Simulation summary

bare W(110) versus amorphous SiO2 with 4.1 OH per nm², initial uptake of tetrakis(ethylmethylamido)hafnium after the inhibitor 3-hexyne (100 Pa; a layer with a one-molecule gap in each cell wherever it stays), precursor at 10 Pa by transition-state theory on rev-vdW-DF2//r²SCAN+rVV10 (no better than guessing on published processes) (remark: this method missed its lab check on sticking probabilities; first steps on ideal surfaces, not a film's selectivity; one patch of a glass that a learned potential made; the slab has a lower form; this approach missed its lab check on selectivity; uptake on SiO2 may be too high; uptake on W(110) is rough) → log10 of the uptake rate on W(110) over that on SiO2 (150 °C) -9.4, log10 of the uptake rate on W(110) over that on SiO2 (250 °C) -9.7, log10 of the uptake rate on W(110) over that on SiO2 (350 °C) -9.9